PW91 run on HfWZn₆ [P4/mmm, No. 123] finished: calculated bandgap energy = 0.00 eV
PBE0@PBE run on GaAl₃B₂N₆ [Cm, No. 8] finished: calculated minimum vertical band gap = 4.127 eV
PBE+D3(BJ) run on SbNbH8 [C2/m] finished: mean radius of the first coordination shell around the hydrogen site = 1.710 angstrom
vdW-DF-C09 run on NiAg₂Cu₄ [I4mm, No. 107], -4.5% biaxial strain in the (001) plane finished: density of states within about 0.2 eV of the Fermi energy = 0.370 states/eV per atom
LDA (VWN) run on Hf₂Ti₂AlN₃ [P-3m1, No. 164], at 16 GPa finished: calculated bandgap energy = 0.00 eV
PBE run on Ti₂Cd [I4/mmm, No. 139], at 1.5 GPa (remark: doubtful: the average over energy may be far from the value at the Fermi level itself, and can even change the other way) finished: density of states within about 0.2 eV of the Fermi energy = 0.637 states/eV per atom
PBEsol run on Pt₂GeSi [P2₁/m, No. 11], +0.5% biaxial strain in the (001) plane finished: a-axis lattice constant = 5.680 angstrom, b-axis lattice constant = 3.655 angstrom, unit cell dimension c = 6.003 angstrom, crystal density = 13.08 g/cm^3, average nearest-neighbor distance ⟨dNN⟩ = 2.440 angstrom, shortest Pt–neighbor distance in the first coordination shell = 2.405 angstrom
r2SCAN run on HfSnTe₂Se₂ [C2, No. 5], +0.75% uniaxial strain along [100] finished: electron band mass = 0.54 m₀
revPBE run on AgFeC2O6 [R-3], -3% uniaxial strain along [0001] (remark: not the ground state) finished: calculated bandgap energy = 0.31 eV
PET-OMat-S (machine-learned potential) run on B2SbAs [P-4m2] finished: isotropic shear modulus μ (Hill approximation) = 93.11 GPa, Young's modulus (Voigt–Reuss–Hill average) = 216.7 GPa, elastic stiffness c11 = 238.4 GPa, elastic stiffness c12 = 24.38 GPa, elastic stiffness c13 = 58.12 GPa, elastic stiffness c33 = 208.1 GPa
optB88-vdW run on NbMoS₃Se [P3m1, No. 156] finished: cell volume per atom = 20.0 Å³ per atom
PET-OMAD-S (machine-learned potential) run on In₂GaPSb₂ [I-4m2, No. 119], +1% uniaxial strain along [001] finished: cell volume per atom = 29.4 Å³ per atom